Simulation summary

- Y-Ni-Cu-Ga compound YNi$_{2}$CuGa$_{4}$ [R$\bar{3}$m], (11$\bar{2}$0)-oriented surface, 10.1-Å-thick slab: LDA work function 4.46 eV
- Zr-Au-In compound ZrAuIn [P$\bar{6}$2m]: BEEF-vdW (remark: doubtful: it includes the strain energy of another functional's geometry) formation energy -0.30 eV/atom
- ZnP$_{2}$ (zinc phosphide) [Pna2$_{1}$], (100)-oriented surface, 18.4-Å-thick slab: r2SCAN+D3(BJ) electron affinity 3.56 eV
- Rh-Sn compound Rh$_{3}$Sn [I4/mmm], (100)-oriented surface, 5.9-Å-thick slab: r²SCAN mean distance to the nearest neighbour 2.672 Å, distance between the film's outermost nuclei 4.381 Å, shortest distance between two atoms 2.635 Å
- Ti-Co-Ru-Al compound Ti$_{3}$Co$_{3}$RuAl [C222$_{1}$]: r2SCAN+rVV10 density of states within about 0.4 eV of the Fermi level 0.394 states/eV per atom, spin polarisation near the Fermi level 79.50 %, largest spin moment on one atom 1.213 μB
- TiS (titanium sulfide) [P$\bar{6}$m2], Br dopant on a S site, 1 out of 18: PBEsol substitution energy 2.19 eV
- Cs6Fe2O5 [Cm], Ba substituting for Cs (18-fold site), 1 in 12: r²SCAN lattice constant a 7.319 Å, lattice constant b 12.50 Å, lattice constant c 7.230 Å, mean distance from the doped site to its 2 nearest neighbours 2.680 Å, change in volume per atom -2.240 %
- Sc-Pt compound Sc$_{3}$Pt$_{2}$, (10$\bar{1}$0)-cut slab, thickness ~12 Å, Ag replacing the outermost Pt atoms: HSE12s density of states within about 0.2 eV of the Fermi level 0.490 states/eV per atom
- BaLa$_{2}$O$_{2}$ (barium lanthanum oxide) [I4/mmm], (101)-oriented surface, 12.2-Å-thick slab: PBEsol work function 2.30 eV
- (010)-oriented C$_{5}$Mo$_{2}$Si$_{3}$ surface [Imm2], 22.9-Å-thick slab: r²SCAN surface energy 1.61 J/m2
- Ca$_{2}$PbBr$_{6}$ (calcium lead bromide) [C2/m]: rVV10 lowest optical phonon at the zone centre (negative if imaginary) 15.26 cm⁻¹
- AsF$_{10}$Ge$_{2}$Sb [P1]: SCAN hole mass (harmonic mean over directions) 3.516 m_e
- ordered Sn$_{0.5}$Ge$_{0.5}$S$_{0.5}$Te$_{0.5}$ [Pm], free-standing 2D crystal, thickness 1 layer: rVV10 electron effective mass 0.17 m_e
- 2H-TaSe2 [P63/mmc], Zr substituting for Ta, 1 in 8: r2SCAN+rVV10 substitution energy -1.22 eV
- ordered MgTe$_{0.5}$S$_{0.5}$ [Cmmm]: HSE06 (remark: doubtful: the cell and its end members may not have kept one structure) energy of mixing from MgTe and MgS in the P42/mnm structure 25.03 meV/atom
- (100)-oriented AsSc$_{4}$Te$_{3}$ surface [I4/mmm], 14.2-Å-thick slab: HSE06 (remark: doubtful: it includes the strain energy of another functional's geometry) surface energy 0.38 J/m2